First-principles data

Crystal; Space group; Case; Functional; Remark; Result
gallium(III) nitride (GaN); -; gallium antisite on the nitrogen site, charge state +1, total spin 3/2, approximate point group C3v; PBEsol on HSE06 geometries; -; "net spin on all the Ga atoms 1.91 electrons; net spin on all the N atoms 1.09 electrons"
InGaZnO4; P2/m; Sn on Ga's site next to a vacancy of Ga, Ga and Zn ordered in rows, charge -1, spin 1/2, about C1 symmetry; r2SCAN on HSE06 geometries; this charge is never the stable one; "net spin on all the Ga atoms -0.01 electrons; net spin on all the In atoms 0.00 electrons; net spin on all the O atoms 0.96 electrons; net spin on all the Sn atoms 0.00 electrons; net spin on all the Zn atoms 0.05 electrons"
monoclinic gallia; -; gallium-site vacancy, q = -1, S = 1, Ga site with 4 O neighbors at an average of 1.84 Å, approximate C2h symmetry; DD-PBE0 on HSE06 geometries; -; "net spin on all the Ga atoms -0.03 electrons; net spin on all the O atoms 2.03 electrons"